{"compound": "amorphous form of InGaZnO4", "system": "O atom (bonded to 2 Ga and 1 Zn; 3.35 Å from the defect) at an O vacancy holding one H (charge -1; as H on metal; the missing O was bonded to 1 In, 1 Ga and 2 Zn; nearest metals Ga at 2.0 Å, In at 2.1 Å, Zn at 2.3 Å, Zn at 2.4 Å and In at 3.6 Å)", "method": "LAK on r²SCAN geometries", "remark": "such values missed their lab check; a learned potential made the glass; it may ionize in a larger cell; metals trap two of the electrons, and in HSE06 such forms are almost never as stable as charge +1", "¹⁷O quadrupolar coupling constant C_Q [MHz]": 4.31}